Calculated properties

Task: estimate the r²SCAN+SOC result for arsenic at the antimony position in Zr6PtSb2 (P31m) (sublattice concentration 1/12).
Answer: DOS near EF (about ±0.4 eV) 0.660 states/eV per atom

Q: What does LDA give for Hf2Pd (Fd-3m)?
A: The DOS near EF (about ±0.4 eV) is 1.112 states/eV per atom.

Task: estimate the GAM result for a neutral P interstitial in YRh3P (I4mm) (25-atom cell).
Answer: DOS near EF (about ±0.4 eV) 0.526 states/eV per atom

Q: What does HSE06 give for Ti5Mo3 (Pmm2)?
A: The DOS near EF (about ±0.4 eV) is 0.947 states/eV per atom.

Task: estimate the PBEsol result for niobium at the hafnium position in Hf4AlP (I422) (sublattice concentration 1/16).
Answer: DOS near EF (about ±0.4 eV) 0.477 states/eV per atom

Q: What does HSE06 give for a neutral tin-on-selenium antisite in LaSnSe (I4/mmm) (30-atom supercell)?
A: The DOS near EF (about ±0.4 eV) is 0.258 states/eV per atom.

Task: estimate the HSE06 result for Au substituting for Pd in HfPdCuIn (F-43m) (1 in 8).
Answer: DOS near EF (about ±0.4 eV) 0.256 states/eV per atom

Q: What does HSEsol give for a neutral antimony vacancy in Ba3Sr2Sb3 (P63/mcm) (32-atom supercell)?
A: The DOS near EF (about ±0.4 eV) is 0.412 states/eV per atom.

Task: estimate the rVV10 result for niobium at the vanadium position (next to 6 Se) in Hf3V2Se9Te (P3m1) (sublattice concentration 1/6).
Answer: DOS near EF (about ±0.4 eV) 0.397 states/eV per atom, spin polarization P close to the Fermi level 59.33 %, total magnetic moment per cell 6.422 μ_B and highest spin magnetic moment among all atomic sites 1.524 μ_B

Task: estimate the r2SCAN result for a neutral aluminum vacancy (site 1 of 3) in Y2RhAl8 (P4/mmm) (33-atom supercell).
Answer: DOS near EF (about ±0.4 eV) 0.288 states/eV per atom

Task: estimate the r2SCAN result for A15 Ta3Sn.
Answer: DOS near EF (about ±0.4 eV) 0.958 states/eV per atom

Q: What does BEEF-vdW give for a neutral silicon vacancy in LaAu6Si2 (P4/mmm) (36-atom supercell)?
A: The DOS near EF (about ±0.4 eV) is 0.352 states/eV per atom.

Task: estimate the r²SCAN-L result for a neutral C interstitial in NbW3Mo2C3 (P3m1) (36-atom cell).
Answer: DOS near EF (about ±0.4 eV) 0.469 states/eV per atom

Q: What does r2SCAN give for SrRu2GeAs (I4mm)?
A: The DOS near EF (about ±0.4 eV) is 0.469 states/eV per atom.

Task: estimate the r²SCAN+SOC result for Y3BiTe2 (C2/m).
Answer: DOS near EF (about ±0.4 eV) 0.482 states/eV per atom

Q: What does optB88-vdW give for a neutral calcium self-interstitial in CaYPd6 (P-6m2) (24-atom supercell)?
A: The DOS near EF (about ±0.4 eV) is 0.404 states/eV per atom.

Task: estimate the r²SCAN+D3(BJ) result for ordered Sn0.4Ge0.6 (Cm).
Answer: DOS near EF (about ±0.4 eV) 0.042 states/eV per atom

Task: estimate the HSE06 result for CaPtGe (P21/c).
Answer: DOS near EF (about ±0.4 eV) 0.200 states/eV per atom

Task: estimate the r2SCAN result for cadmium at the molybdenum position in A15 trimolybdenum silicide (sublattice concentration 1/24) (remark: doubtful: the average over energy may be far from the value at the Fermi level itself, and can even change the other way).
Answer: DOS near EF (about ±0.4 eV) 0.492 states/eV per atom

Q: What does BEEF-vdW give for MoPd12 (Im-3)?
A: The DOS near EF (about ±0.4 eV) is 1.206 states/eV per atom.

Task: estimate the N12 result for neutral interstitial hydrogen in MgCu5 (R32) (24-atom supercell).
Answer: DOS near EF (about ±0.4 eV) 0.266 states/eV per atom

Task: estimate the TM result for Rh2Pt (P-3m1).
Answer: DOS near EF (about ±0.4 eV) 1.525 states/eV per atom

Q: What does PBEsol give for B substituting for C in Zr4C2O (P-1) (1 in 10)?
A: The DOS near EF (about ±0.4 eV) is 0.332 states/eV per atom.

Q: What does EV93 give for Al substituting for Ga in YCu3Ga2 (P6/mmm) (1 in 12)?
A: The DOS near EF (about ±0.4 eV) is 0.468 states/eV per atom.